With r2SCAN+rVV10 with HSE06 band edges, we obtain for tetragonal SnO2(100) with a cubic GeTe(100) overlayer a valence band discontinuity ΔE_v (positive if higher in GeTe) of 3.79 eV and a conduction band discontinuity ΔE_c (positive if higher in GeTe) of 1.21 eV.